Calculated properties

Calculations on the reaction 2 Ru(EtCp)2(g) + 3 SiH4(g) → Ru2Si3(s) + 8/3 cyclo[C(CHCH3)CHCHCHCH](g) + 8/3 C2H4(g) + 4 CH4(g) with RPBE//rev-vdW-DF2 (remark: this method missed its lab check, putting depositions too far uphill) yield a reaction energy (electronic) of -4.42 eV, a reaction free energy at 200 °C with each gas at 1 bar of -7.52 eV, a reaction free energy at 300 °C with each gas at 1 bar of -8.25 eV and a reaction free energy at 400 °C with each gas at 1 bar of -8.96 eV.
With r2SCAN+rVV10//rev-vdW-DF2, we obtain for MoI4(g) → Mo(s) + 2 I2(g) (remark: this method missed its lab check, putting depositions too far uphill) a reaction energy (electronic) of 1.55 eV, a reaction free energy at 200 °C with each gas at 1 bar of 1.05 eV, a reaction free energy at 300 °C with each gas at 1 bar of 0.96 eV and a reaction free energy at 400 °C with each gas at 1 bar of 0.86 eV.
With r2SCAN+rVV10//rev-vdW-DF2, we obtain for the reaction Ru(PF3)5(g) + 5 N2O(g) → Ru(s) + 5 POF3(g) + 5 N2(g) (remark: this method missed its lab check, putting depositions too far uphill) a reaction energy (electronic) of -14.18 eV, a reaction free energy at 200 °C with each gas at 1 bar of -17.22 eV, a reaction free energy at 300 °C with each gas at 1 bar of -17.78 eV and a reaction free energy at 400 °C with each gas at 1 bar of -18.34 eV.
Calculations on the reaction Ir(acac)3(g) + 45/4 O2(g) → Ir(s) + 9 CO2(g) + 6 CO(g) + 6 H2(g) + 9/2 H2O(g) (acac: acetylacetonate) with optB88-vdW//rev-vdW-DF2 (remark: this method missed its lab check, putting depositions too far uphill) yield a reaction energy (electronic) of -37.70 eV, a reaction free energy at 200 °C with each gas at 1 bar of -47.88 eV, a reaction free energy at 300 °C with each gas at 1 bar of -49.70 eV and a reaction free energy at 400 °C with each gas at 1 bar of -51.54 eV.
With optB88-vdW//rev-vdW-DF2, we obtain for the reaction 2 NiCp2(g) + SiH4(g) → Ni2Si(s) + 4 CpH(g) (remark: this method missed its lab check, putting depositions too far uphill) a reaction energy (electronic) of -3.43 eV, a reaction free energy at 200 °C with each gas at 1 bar of -3.93 eV, a reaction free energy at 300 °C with each gas at 1 bar of -4.08 eV and a reaction free energy at 400 °C with each gas at 1 bar of -4.22 eV.
With RPBE//rev-vdW-DF2, we obtain for the reaction Ni(acac)2(g) + 5 AlH3(N(CH3)3)(g) → NiAl3(s) + 2 AlH2(acac)(g) + 5 N(CH3)3(g) + 11/2 H2(g) (acac: acetylacetonate) (remark: this method missed its lab check, putting depositions too far uphill) a reaction energy (electronic) of -5.11 eV, a reaction free energy at 200 °C with each gas at 1 bar of -9.32 eV, a reaction free energy at 300 °C with each gas at 1 bar of -10.12 eV and a reaction free energy at 400 °C with each gas at 1 bar of -10.94 eV.
With optB88-vdW//rev-vdW-DF2, we obtain for the reaction Rh(CH2CHCH2)3(g) + 1/2 [Al(N(CH3)2)3]2(g) → RhAl(s) + 3 CH3CHCH2(g) + 3 HCN(g) + 3 CH4(g) (remark: this method missed its lab check, putting depositions too far uphill) a reaction energy (electronic) of 1.57 eV, a reaction free energy at 200 °C with each gas at 1 bar of -4.83 eV, a reaction free energy at 300 °C with each gas at 1 bar of -6.03 eV and a reaction free energy at 400 °C with each gas at 1 bar of -7.22 eV.
Calculations on the reaction Sc(Me-amd)Cp2(g) + 3 Al(CH3CH(CH2)CH3)3(g) → Al3Sc(s) + 2 CpH(g) + 3 CH3CH(CH3)CH3(g) + 6 CH3C(CH2)CH3(g) + CH3CHNCH3(g) + HCN(g) + H2(g) (Me-amd: N,N'-dimethylacetamidinate) with RPBE//rev-vdW-DF2 (remark: this method missed its lab check, putting depositions too far uphill) yield a reaction energy (electronic) of 3.37 eV, a reaction free energy at 200 °C with each gas at 1 bar of -4.57 eV, a reaction free energy at 300 °C with each gas at 1 bar of -6.06 eV and a reaction free energy at 400 °C with each gas at 1 bar of -7.54 eV.
Calculations on the reaction 6 Al(CH3CH(CH2)CH3)3(g) + Ru(dmbd)(CO)3(g) → RuAl6(s) + dmbd(g) + 9 CH3CH(CH3)CH3(g) + 9 CH3C(CH2)CH3(g) + 3 CO(g) (dmbd: 2,3-dimethylbutadiene) with RPBE//rev-vdW-DF2 (remark: this method missed its lab check, putting depositions too far uphill) yield a reaction energy (electronic) of -3.25 eV, a reaction free energy at 200 °C with each gas at 1 bar of -14.61 eV, a reaction free energy at 300 °C with each gas at 1 bar of -16.82 eV and a reaction free energy at 400 °C with each gas at 1 bar of -19.00 eV.
With r2SCAN+rVV10//rev-vdW-DF2, we obtain for the reaction Ru(C6H6)(chd)(g) + AlCl3(g) + 1/2 H2(g) → RuAl(s) + 2 C6H6(g) + 3 HCl(g) (chd: 1,3-cyclohexadiene) (remark: this method missed its lab check, putting depositions too far uphill) a reaction energy (electronic) of 0.84 eV, a reaction free energy at 200 °C with each gas at 1 bar of -0.99 eV, a reaction free energy at 300 °C with each gas at 1 bar of -1.33 eV and a reaction free energy at 400 °C with each gas at 1 bar of -1.67 eV.
With optB88-vdW//rev-vdW-DF2, we obtain for the reaction Rh(hfac)(CO)2(g) + 7/2 O3(g) → Rh(s) + 5/2 CF2O(g) + 1/2 CO2(g) + 4 CO(g) + 7/2 O2(g) + HF(g) (hfac: hexafluoroacetylacetonate) (remark: this method missed its lab check, putting depositions too far uphill) a reaction energy (electronic) of -8.53 eV, a reaction free energy at 200 °C with each gas at 1 bar of -14.07 eV, a reaction free energy at 300 °C with each gas at 1 bar of -15.15 eV and a reaction free energy at 400 °C with each gas at 1 bar of -16.22 eV.
Calculations on the reaction 3 Ir(Me-amd)(CO)2(g) + 5 SiH4(g) → Ir3Si5(s) + 3 CH3CHNCH3(g) + 3 HCN(g) + 6 CO(g) + 23/2 H2(g) (Me-amd: N,N'-dimethylacetamidinate) with optB88-vdW//rev-vdW-DF2 (remark: this method missed its lab check, putting depositions too far uphill) yield a reaction energy (electronic) of 3.92 eV, a reaction free energy at 200 °C with each gas at 1 bar of -6.74 eV, a reaction free energy at 300 °C with each gas at 1 bar of -8.66 eV and a reaction free energy at 400 °C with each gas at 1 bar of -10.61 eV.
Calculations on the reaction Ta(CH3)3Cl2(g) + 2 SiCl4(g) + 13/2 H2(g) → TaSi2(s) + 3 CH4(g) + 10 HCl(g) with r2SCAN+rVV10//rev-vdW-DF2 (remark: this method missed its lab check, putting depositions too far uphill) yield a reaction energy (electronic) of 4.06 eV, a reaction free energy at 200 °C with each gas at 1 bar of 1.98 eV, a reaction free energy at 300 °C with each gas at 1 bar of 1.49 eV and a reaction free energy at 400 °C with each gas at 1 bar of 1.02 eV.
With rev-vdW-DF2, we obtain for the reaction Ti(N(CH3)2)3Cp(g) + 2 [Al(N(CH3)2)3]2(g) → Al3Ti(s) + AlCp(g) + 15 CH3NCH2(g) + 15/2 H2(g) (remark: this method missed its lab check, putting depositions too far uphill) a reaction energy (electronic) of 26.25 eV, a reaction free energy at 200 °C with each gas at 1 bar of 8.25 eV, a reaction free energy at 300 °C with each gas at 1 bar of 5.10 eV and a reaction free energy at 400 °C with each gas at 1 bar of 1.93 eV.
With RPBE//rev-vdW-DF2, we obtain for the reaction Ru(EtCp)2(g) + SiH3N(CH3)2(g) → RuSi(s) + 2 cyclo[C(CHCH3)CHCHCHCH](g) + CH3NCH2(g) + 3 H2(g) (remark: this method missed its lab check, putting depositions too far uphill) a reaction energy (electronic) of 2.05 eV, a reaction free energy at 200 °C with each gas at 1 bar of -1.26 eV, a reaction free energy at 300 °C with each gas at 1 bar of -1.83 eV and a reaction free energy at 400 °C with each gas at 1 bar of -2.41 eV.
With RPBE//rev-vdW-DF2, we obtain for the reaction TiI4(g) + 3/5 [AlI3]2(g) + 7/2 H2(g) → TiAl(s) + 1/5 AlI3(g) + 7 HI(g) (remark: this method missed its lab check, putting depositions too far uphill) a reaction energy (electronic) of 6.63 eV, a reaction free energy at 200 °C with each gas at 1 bar of 4.91 eV, a reaction free energy at 300 °C with each gas at 1 bar of 4.59 eV and a reaction free energy at 400 °C with each gas at 1 bar of 4.29 eV.
With rev-vdW-DF2, we obtain for the reaction Mo(N(CH3)2)4(g) + 2/3 Si3H8(g) → MoSi2(s) + 4 HN(CH3)2(g) + 2/3 H2(g) (remark: this method missed its lab check, putting depositions too far uphill) a reaction energy (electronic) of -3.55 eV, a reaction free energy at 200 °C with each gas at 1 bar of -5.09 eV, a reaction free energy at 300 °C with each gas at 1 bar of -5.46 eV and a reaction free energy at 400 °C with each gas at 1 bar of -5.82 eV.
Calculations on the reaction Ni(acac)2(g) + 2 SiH4(g) → NiSi2(s) + 2 CH3C(O)CHCCH2(g) + 3 H2(g) + 2 H2O(g) (acac: acetylacetonate) with optB88-vdW//rev-vdW-DF2 (remark: this method missed its lab check, putting depositions too far uphill) yield a reaction energy (electronic) of 2.40 eV, a reaction free energy at 200 °C with each gas at 1 bar of -0.73 eV, a reaction free energy at 300 °C with each gas at 1 bar of -1.34 eV and a reaction free energy at 400 °C with each gas at 1 bar of -1.95 eV.
With RPBE//rev-vdW-DF2, we obtain for the reaction WF6(g) + 3/2 SiH3CH3(g) → W(s) + 3/2 SiF4(g) + 9/4 H2(g) + 3/2 CH3(g) (remark: this method missed its lab check, putting depositions too far uphill) a reaction energy (electronic) of -1.39 eV, a reaction free energy at 200 °C with each gas at 1 bar of -3.19 eV, a reaction free energy at 300 °C with each gas at 1 bar of -3.52 eV and a reaction free energy at 400 °C with each gas at 1 bar of -3.85 eV.
Calculations on the reaction Co(EtCp)2(g) + 2 SiH4(g) → CoSi2(s) + 2 cyclo[C(CHCH3)CHCHCHCH](g) + 5 H2(g) with optB88-vdW//rev-vdW-DF2 (remark: this method missed its lab check, putting depositions too far uphill) yield a reaction energy (electronic) of 0.47 eV, a reaction free energy at 200 °C with each gas at 1 bar of -2.31 eV, a reaction free energy at 300 °C with each gas at 1 bar of -2.81 eV and a reaction free energy at 400 °C with each gas at 1 bar of -3.31 eV.
With r2SCAN+rVV10//rev-vdW-DF2, we obtain for the reaction CoCp2(g) + 47/14 Al(CH3)3(g) → CoAl(s) + 33/14 Al(CH3)2Cp(g) + 25/7 CH4(g) (remark: this method missed its lab check, putting depositions too far uphill) a reaction energy (electronic) of -3.62 eV, a reaction free energy at 200 °C with each gas at 1 bar of -3.79 eV, a reaction free energy at 300 °C with each gas at 1 bar of -3.85 eV and a reaction free energy at 400 °C with each gas at 1 bar of -3.90 eV.
Calculations on the reaction 4 Rh(s) + Si2H6(g) → 2 Rh2Si(s) + 3 H2(g) with optB88-vdW//rev-vdW-DF2 (remark: not checked against measurements) yield a reaction energy (electronic) of -4.33 eV, a reaction free energy at 200 °C with each gas at 1 bar of -5.35 eV, a reaction free energy at 300 °C with each gas at 1 bar of -5.54 eV and a reaction free energy at 400 °C with each gas at 1 bar of -5.74 eV.
Calculations on the reaction 3 Rh(CH2CHCH2)3(g) + 2 Si2H6(g) → Rh3Si4(s) + 9 CH3CHCH2(g) + 3/2 H2(g) with RPBE//rev-vdW-DF2 (remark: this method missed its lab check, putting depositions too far uphill) yield a reaction energy (electronic) of -12.22 eV, a reaction free energy at 200 °C with each gas at 1 bar of -16.11 eV, a reaction free energy at 300 °C with each gas at 1 bar of -17.01 eV and a reaction free energy at 400 °C with each gas at 1 bar of -17.88 eV.
With rev-vdW-DF2, we obtain for the reaction NbCl5(gas) + 13/2 SiH3Cl(gas) ⟶ NbSi2(solid) + 5/4 SiCl4(gas) + 13/4 SiH2Cl2(gas) + 13/2 H2(gas) (remark: this method missed its lab check, putting depositions too far uphill) a reaction energy (electronic) of -2.70 eV, a reaction free energy at 200 °C with each gas at 1 bar of -4.30 eV, a reaction free energy at 300 °C with each gas at 1 bar of -4.59 eV and a reaction free energy at 400 °C with each gas at 1 bar of -4.89 eV.